trigonal ScNbNi₂P₁₆ (P312) was studied in r2SCAN, where its hyperbolic bandwidth equals 0.00 eV, its C*_ab equals 3, its color coordinate L* equals 73, its a* (redness/greenness) equals 2, its b* (yellowness/blueness) equals -2 and its lowest plasma energy E_p over electric-field directions equals 1.32 eV.
YReC (P42/mmc) was studied in r²SCAN+rVV10, where its hyperbolic bandwidth equals 0.00 eV, its C*_ab equals 8, its color coordinate L* equals 82, its a* (redness/greenness) equals 2, its b* (yellowness/blueness) equals 7 and its lowest plasma energy E_p over electric-field directions equals 3.84 eV.
Zr2CdTe (Fm-3m) was studied in r²SCAN+rVV10, where its hyperbolic bandwidth equals 0.00 eV, its C*_ab equals 10, its color coordinate L* equals 85, its a* (redness/greenness) equals 4, its b* (yellowness/blueness) equals 9 and its lowest plasma energy E_p over electric-field directions equals 4.23 eV.
Within r2SCAN, LiSnSb (P4/nmm) is found to have a hyperbolic bandwidth of 0.00 eV, a C*_ab of 2, a color coordinate L* of 92, an a* (redness/greenness) of 0.00, a b* (yellowness/blueness) of 1 and a solar absorptivity of a planar surface of 21 %.
Within r2SCAN, Ca2Pt2Cd (Immm) is found to have a hyperbolic bandwidth of 0.00 eV, a C*_ab of 4, a color coordinate L* of 73, an a* (redness/greenness) of -3, a b* (yellowness/blueness) of 3 and a lowest plasma energy E_p over electric-field directions of 4.22 eV.
δ-Pd2Al3 (P-3m1) was studied in r2SCAN, where its hyperbolic bandwidth equals 0.00 eV, its C*_ab equals 14, its color coordinate L* equals 77, its a* (redness/greenness) equals -2, its b* (yellowness/blueness) equals 14 and its lowest plasma energy E_p over electric-field directions equals 5.05 eV.
rhombohedral BaCu₂Al (R3̄m) was studied in r2SCAN, where its hyperbolic bandwidth equals 0.00 eV, its C*_ab equals 24, its color coordinate L* equals 83, its a* (redness/greenness) equals -4, its b* (yellowness/blueness) equals 23 and its lowest plasma energy E_p over electric-field directions equals 2.40 eV.
Within r2SCAN, YRh4Al6 (P-6m2) is found to have a hyperbolic bandwidth of 0.00 eV, a C*_ab of 6, a color coordinate L* of 80, an a* (redness/greenness) of 0.00, a b* (yellowness/blueness) of 6 and a lowest plasma energy E_p over electric-field directions of 2.96 eV.